{"formula": "clean Ru(0001) surface", "case": "band of the in-plane vibration of H bonded to three Ru (mixed with the bend of NH bonded to three Ru; 2 modes per cell) at the reacting site after the step NH2* → NH* + H* (earlier: NH2 is adsorbed alone), 1.0 nm² per periodic cell", "xc": "rev-vdW-DF2", "remark": "not checked against measurements; the product may have lower forms", "infrared intensity (per cell, field normal to the surface) [km/mol]": 0.0}
{"formula": "Zn_2 on clean RuAl(110)", "case": "unreacted with the surface", "xc": "r2SCAN+rVV10", "remark": "this method missed its lab check; the program warned about an electronic state; the slab's magnetism may be an artefact", "energy of the heaped or upright form less the flat-lying form [eV]": 1.66}
{"formula": "α-gallium(III) oxide", "case": "palladium interstitial defect, dopant-favourable growth limit, μ_Pd − μ_Pd(elemental) = 0 eV", "xc": "r2SCAN with HSE06 band edges", "remark": "a lower state may be missing; an unsure finite-size correction; not checked against measurements", "formation energy with Fermi level at valence band top (charge +4) [eV]": -4.07, "formation energy with Fermi level at valence band top (charge +3) [eV]": -2.26}
{"formula": "normal spinel magnesium aluminate", "case": "substitutional gadolinium on the magnesium site", "xc": "r2SCAN with HSE06 band edges + a polaron self-interaction correction", "remark": "such peaks were too low in GaN; this method missed its lab check on levels", "emission peak if radiative (hole capture at charge 0) [eV]": 5.60}
{"formula": "Si0.5Ge0.5(100)-(2×1), with one Cl on each dimer atom", "case": "etch step (*Si)SiCl3 + Cl(g) → *Si• + SiCl4(g) (Cl• breaking the last Si-Si back bond; once the site has reacted with 2 Cl2), initial bond lengths of one Si at the site: Si–Cl 2.05, 2.06 and 2.06 Å, Si–Si 2.46 Å, 1.22 nm² surface cell", "xc": "HSE06-D3(BJ)//r2SCAN+rVV10", "remark": "this method missed its lab check on barriers; includes the strain of a crowded layer; one random arrangement of the alloy; semilocal DFT tends to lower or remove radicals' barriers", "activation barrier (from the adsorbed state) [eV]": 0.55, "reverse barrier (from the adsorbed products) [eV]": 4.37}
{"formula": "exit-channel complex of the protolysis GaClF2(g) + HCl(g) → GaCl2F(g) + HF(g)", "case": "singlet state", "xc": "r2SCAN-D4//ωB97X-D3(BJ)", "remark": "not checked against measurements", "enthalpy at 298 K relative to the separated reactants [kJ/mol]": -72.9}
{"formula": "In-Ga-Zn oxide (amorphous, 2:3:1 metal atomic ratio)", "case": "Ga atom (neighbours O at 1.89, 1.91, 1.94, 2.00 and 2.01 Å; nearest metal In at 3.11 Å), melt-quench model no. 6, without defects", "xc": "HSE06 ΔSCF on r2SCAN geometries", "remark": "not checked against measurements; a learned potential made the glass", "core-level Ga 2p binding-energy shift (relative to its element's mean in the defect-free film) [eV]": -0.13}
{"formula": "reaction Si2H6* → 2 SiH3* on Ni/Si-terminated NiSi(111) precovered with 1.9 dmap per nm²", "case": "1.54 nm² cell, dmap: 1-dimethylamino-2-propoxide", "xc": "rev-vdW-DF2", "remark": "the layer has a lower arrangement that the search missed", "Si-Si distance in the transition state (breaking bond) [Å]": 2.70, "magnitude of the transition state's imaginary frequency (rigid slab) [cm-1]": 154, "net Bader charge on the adsorbate in the transition state [e]": -0.11, "zero-point correction to the forward barrier [eV]": -0.04}
{"formula": "amorphous In-Ga mixed oxide with a molar In-to-Ga ratio of 2:1", "case": "In atom (bonded to 6 O at 2.04 to 2.48 Å), melt-quench model no. 8, without defects", "xc": "LAK on r2SCAN geometries", "remark": "such values missed their lab check, which had only other elements; a learned potential made the glass", "quadrupole coupling C_Q of ¹¹⁵In [MHz]": -187}
{"formula": "product complex for the gas-phase abstraction reaction CrO2Cl2 + SiCl3 → CrO2Cl + SiCl4", "case": "spin-1/2 state", "xc": "ωB97X-D3(BJ)", "Cr-Cl distance (bond that the reaction breaks) [Å]": 2.38, "Cr-Cl Mayer bond order (bond that the reaction breaks)": 0.46, "Si-Cl distance (bond that the reaction forms) [Å]": 2.10, "Si-Cl Mayer bond order (bond that the reaction forms)": 0.96}
{"formula": "cleavage of SiH4* into SiH3* + H* on a TaSi2(10-12) slab terminated by Si and pre-covered by 7.9 CH3O per nm²", "case": "slab cell with a surface area of 1.53 nm²", "xc": "harmonic transition-state theory on r2SCAN+rVV10//rev-vdW-DF2", "remark": "the same calculation in rev-vdW-DF2 missed its lab check on clean surfaces' barriers; the layer has a lower arrangement that the search missed; the surface itself rearranges; counts from the reactant's rearranged layer; the top may be too high, as its layer is in a higher form than the reactant's; the search may have missed a lower arrangement of the layer; may include a further rebuilding of the surface; any barrier to entering the layer is left out", "log10 of the reaction probability per collision from the gas (300 °C, if the layer doesn't block it)": -2.7}
{"formula": "Zn diffusion along the Σ5(210)[001] STGB in fcc Ir", "xc": "r2SCAN", "remark": "this method missed its lab check", "migration barrier of the pair of substitutional Zn and a vacancy on Ir sites (along [001]) [eV]": 1.53, "migration barrier of the pair of substitutional Zn and a vacancy on Ir sites (along [1-20]) [eV]": 1.85, "migration barrier of the Zn interstitial or interstitialcy (along [001]) [eV]": 1.56, "migration barrier of the Zn interstitial or interstitialcy (along [1-20]) [eV]": 2.26}
{"formula": "cubic yttria", "case": "germanium–fluorine defect pair (Ge_Y–F_O), charge -1, spin 1/2, on the Y site with 6 O at a mean 2.28 Å, about C1 symmetry, nucleus: O with 3 Y at 2.13 to 2.22 Å, 3.39 Å from the atom with the most spin", "xc": "DD-PBE0 on HSE06 geometries", "isotropic ¹⁷O hyperfine coupling a [MHz]": -10.9, "axial ¹⁷O hyperfine coupling b (A∥ = a + 2b) [MHz]": -1.86, "quadrupole coupling eQVzz/h of ¹⁷O [MHz]": 1.27, "net spin on the atom (in its Voronoi cell) [electrons]": 0.024}
{"formula": "dimolybdenum carbide (Mo2C)", "sg": "Pbcn, No. 60", "case": "substitutional iron on the carbon site", "xc": "PBEsol on r2SCAN geometries", "remark": "not checked against measurements", "solution energy (against bulk Fe and diamond) [eV]": 4.01}
{"formula": "Ti[N(CH3)2]4 adsorbed on the clean (100) surface of Cu", "case": "not dissociated, surface concentration 0.99E14 cm-2", "xc": "rev-vdW-DF2", "shortest bond from adsorbate Ti to surface Cu [Å]": 2.98}
{"formula": "C diffusion along the coincidence interface of Ru(0001) with N-terminated wurtzite AlN(000-1)", "case": "4:3 lattice match, 30° rotation, strains of 0.5% and 0.5% in AlN", "xc": "RPBE", "remark": "the same calculation in r2SCAN missed its lab check; an idealized interface", "segregation energy from its most stable site in bulk Ru (negative if bound) [eV]": -0.58}
{"formula": "O_i near the interfaces of ZrO2 with a SiO2 interlayer on Si(001)", "case": "2.3 Å into the amorphous SiO2 from interface 3, the second interface of SiO2 with ZrO2, bonded to 1 O + 1 Si at charge 0", "xc": "r2SCAN", "remark": "one site in one model; shallow levels aren't counted", "stable charge across the gap of Si [e]": 0.00}
{"formula": "an extra Rh atom in amorphous Hf2Si2O5N2", "case": "charge +2, mean over cells' lowest sites", "xc": "r2SCAN", "remark": "a learned potential made the glass", "Bader charge of Rh [e]": 0.89, "net spin moment [μB]": 1}
{"formula": "ruthenium at the coincidence-lattice interface between the (111) face of Cu and the (110) face of W", "case": "most stable site, 1 solute atom per 1.11 nm² of interface area, commensurate at 10:8 surface cells, rotation 5.3°, ε(W) = -0.3% and -2.3%", "xc": "r2SCAN", "remark": "an idealized interface, with no sites tried inside the W", "shortest Ru-Cu distance from the solute [Å]": 2.50, "shortest Ru-W distance from the solute [Å]": 2.56, "Bader charge of the Ru solute [e]": -0.44, "Voronoi volume of the Ru solute [Å³]": 13.0}
{"formula": "gas-phase ion-pair formation e⁻ + SnCl3(NMe2) → SnCl2(NMe2)⁺ + Cl⁻ + e⁻", "xc": "CCSD(T)//ωB97X-D3(BJ)", "remark": "not checked against measurements", "thermochemical threshold energy at 0 K [eV]": 7.71}
{"formula": "polar orthorhombic (Pca21) HfO2 with Sr on 3.12% of the cation sites and Nb on 6.25% of the cation sites", "case": "stress-free, one quasi-random Hf29Nb2SrO64 cell, uniform polarization reversal through the tetragonal structure", "xc": "LDA", "remark": "not checked against measurements", "switching barrier [meV per formula unit]": 63.2, "energy of the reversed state relative to the start, with the dopants left in place [meV per formula unit]": -5.6, "spontaneous polarization (half the charge switched along c) [μC/cm²]": 56.9}
{"formula": "hydroxylated monoclinic HfO2(-111), with 2.3 terminal OH, 2.3 bridging OH and 2.3 H2O per nm²", "case": "reaction O-H* + Ti(OiPr)4 → O-Ti(OiPr)3* + iPrOH (first ligand exchange), 1.31 nm² cell", "xc": "rev-vdW-DF2//r2SCAN+rVV10", "remark": "not checked against measurements; includes a rearrangement after desorption", "desorption energy of the gaseous product [eV]": -0.07}
{"formula": "the gas-phase oxidative addition Mo(CH2CHCHCH2)2 + H2O → MoH(CH2CHCHCH2)2(OH)", "xc": "PW6B95-D3(BJ)//ωB97X-D3(BJ)", "remark": "the same calculation in ωB97M-V missed its lab check on activation energies", "activation enthalpy at 298 K (from separated reactants, singlet path) [kJ/mol]": 55.2}
{"formula": "V_O filled by one H in amorphous In-Sn-O, In:Sn = 5:1", "case": "averaged across sites", "xc": "HISS", "remark": "a learned potential made the glass; not checked against measurements; in r2SCAN it would probably ionise first at some sites", "lowest single-hop barrier (charge +1, from H on metal to a hydroxyl) [eV]": 1.37}
{"formula": "α-cristobalite SiO2(101) with 4.9 single silanols per nm²", "case": "loss peak (mostly the O-H stretch of weakly hydrogen-bonded OH bonded to Si; the lower in wavenumber of 2 such) in the infrared difference spectrum (after less before, reacting groups only, field normal to the surface, 20 cm-1 line width) of the step O-HfI3* + H2S → O-HfI2(SH)* + HI (earlier: HfI4 binds at O-H and loses I as HI), 1.6 nm² cell", "xc": "r2SCAN+rVV10", "remark": "such values missed their lab check in r2SCAN+rVV10; the product may have lower forms", "harmonic wavenumber [cm-1]": 3617}
{"formula": "Co substituting for Si at the coincidence interface of tetragonal WSi2(110) with Si-terminated 3C-SiC(111)", "case": "most stable site, one solute atom per 0.71 nm², matched at 4:9 surface cells, rotated by 0.2°, SiC strained by -1.7% and -2.5%", "xc": "r2SCAN", "remark": "an idealized interface, with no sites tried inside the SiC; may not be fully relaxed", "shortest Co-Si distance from the solute [Å]": 2.30, "shortest Co-W distance from the solute [Å]": 2.50, "Bader charge of the Co solute [e]": -0.29, "Hirshfeld magnetic moment of the Co solute [μB]": 0.92, "Voronoi volume of the Co solute [Å³]": 14.2}
{"formula": "ferroelectric Pca2_1 Hf0.5Zr0.5O2(111) film sandwiched between Ru(0001) electrodes under short-circuit conditions", "case": "6 cation planes thick, ordered alloy, hcp Ru strained to fit the film, abrupt single-domain model, polarization counted from cubic fluorite, with Zr in place of all the outermost cations at its top interface, polarized away from the top interface", "xc": "LDA on r2SCAN+rVV10 geometries", "remark": "not checked against measurements", "out-of-plane electric field in the film (negative if it opposes the polarization) [MV/cm]": 1.1}
{"formula": "4H-SiC", "sg": "P63mc", "case": "Mo on Si's site, 4H polytype, quasi-cubic (k) Si site, charge +1, 1 unpaired electron, no free-carrier scattering, 1e20 defects/cm³, 300 K, relaxation-time approximation", "xc": "HSE06 (partly with r2SCAN force constants) + T-matrix and Boltzmann transport", "remark": "the same calculation in r2SCAN missed its lab check on dopants that give free carriers; the defect's scattering is probably a little low; leaves out scattering by the defect's spin or reorientation; rough, as its electronic state depends on the k-points; the force constants are rough", "phonon frequency (below which 50% of the heat is carried) [THz]": 2.4, "phonon mean free path (below which 50% of the heat is carried) [nm]": 1600}
{"formula": "clean Rh(111) surface", "case": "intact adsorbed SiBr4, coverage 1.01 × 10¹⁴ cm⁻²", "xc": "r2SCAN on r2SCAN+rVV10 geometries", "remark": "at best metastable, as a reacted form is lower", "work function with the adsorbate [eV]": 4.11}
{"formula": "single Si adatom supported on a WS2 monolayer sheet", "xc": "r2SCAN+rVV10", "remark": "this method missed its lab check on barriers; a lower route may have been missed; assumes that the spin changes freely along the path", "hopping diffusion barrier in the easiest direction [eV]": 0.397}
{"formula": "ZrO2 on Al2O3 (both amorphous)", "case": "O atom (bonded to 1 Al at 1.75 Å and 1 Zr at 1.94 Å with an angle of 177°; 1.5 Å from the defect's centre; 0.4 Å into the amorphous Al2O3 from the interface) at an O vacancy (charge +2; 0.5 Å into the amorphous Al2O3 from the interface) in a stack", "xc": "r2SCAN ΔSCF on HSE06 geometries", "remark": "atoms' shifts narrowly missed their lab check; one small model of the interface; includes a wider rearrangement of the stack; includes this model's interface dipole; not converged with the cell's size", "core-level O 1s binding-energy shift (relative to the mean line inside the amorphous ZrO2 without the defect) [eV]": 0.55}
{"formula": "complex of one oxygen vacancy and 2 hydrogen atoms near the a-SiO2/a-InGaZnO4 interface", "case": "within non-crystalline SiO2, 5.6 Å from interface no. 1", "xc": "HSE06", "remark": "one site in one model; one charge is only metastable; the passivant doesn't stay bonded at the defect; includes a wider rearrangement of the stack; an unsure charge correction; its depth differs with its charge; this method missed its lab check", "transition level above valence band of amorphous InGaZnO4 (+4/+3) [eV]": 4.51}